DFT (PBE) run on AgHF2 (R-3m, rhombohedral), (10-10) slab, d_slab = 6.7 Å finished: ionisation energy = 6.38 eV
hybrid DFT (HSE06) run on BiSb3Se4Te2, isolated sheet finished: electron affinity (EA) = 4.69 eV
DFT (PBE) run on B31 MnP finished: a = 5.189 angstrom, cell length b = 3.159 angstrom, lattice constant c = 5.843 angstrom, calculated density = 5.958 g/cm³, mean nearest-neighbor separation = 2.262 angstrom, shortest interatomic distance = 2.262 angstrom [expt.: a = 5.91 Å (oP8, on the paper's own axes), density = 5.71 g/cm³]
DFT (LDA) run on KNaGa3 (I4/mmm, tetragonal) finished: compression modulus = 32 GPa
PET-OMat-S (machine-learned potential) run on HfFeSi (Pnma, orthorhombic), (010) slab, d_slab = 7.9 Å finished: surface energy per unit area = 2.43 J/m²
DFT (LDA) run on HfTa2C3 (I4/mmm, tetragonal) finished: near-Fermi-level density of states (DOS, window half-width ≈ 0.4 eV) = 0.290 states/eV per atom
PET-MAD-S 1.6 (machine-learned potential) run on In3AlSb4 (Amm2) finished: volume = 33.5 Å3/atom
DFT (PBE) run on PtCoO2 (R-3m), (11-20) surface, 4.2 Å film finished: work function φ = 4.63 eV
HSE06@PBE run on ordered Cd0.5Hg0.5S (Pmn21, orthorhombic), (110) slab, d_slab = 14.6 Å finished: ionisation energy = 6.34 eV
DFT (PBEsol) run on CaF2-type CoSi2, neutral Co interstitial (Co_i), cell size N_atoms = 24 finished: near-Fermi-level density of states (DOS, window half-width ≈ 0.4 eV) = 0.348 states/eV per atom
PET-OMAD-S (machine-learned potential) run on Si3Ge2Sn (Imm2, orthorhombic), neutral H interstitial (H_i), vs. pure elements, 30 atoms/cell finished: energy of formation = 1.03 eV
DFT (PBEsol) run on ordered W0.25Mo0.75N (P-6m2, hexagonal) finished: near-Fermi-level density of states (DOS, window half-width ≈ 0.2 eV) = 0.353 states/eV per atom, arithmetic mean of the Voigt and Reuss shear moduli = 234.0 GPa, Young's modulus (Voigt–Reuss–Hill average) = 585.3 GPa, elastic stiffness c11 = 662.2 GPa, elastic stiffness c12 = 242.2 GPa, elastic stiffness c13 = 228.7 GPa
DFT (PBEsol) run on ordered Mg0.5Cd0.5CuO2 (Pm, monoclinic) finished: formation energy per atom = -1.06 eV/atom
DFT (r2SCAN) run on MgAl (P2/m, monoclinic), Li substituting for Mg (Li_Mg) (13-fold site), 16.7% Li substitution finished: near-Fermi-level density of states (DOS, window half-width ≈ 0.4 eV) = 0.379 states/eV per atom
DFT (r2SCAN) run on In3As2Sb (I-4m2, tetragonal), Sn substituting for Sb (Sn_Sb), 1 in every 5 substituted finished: calculated E_LUMO − E_HOMO = 0.000 eV
DFT (PBEsol) run on MgHg2S3 (P3m1, trigonal), (11-20) slab, d_slab = 6.2 Å finished: electron affinity (EA) = 4.29 eV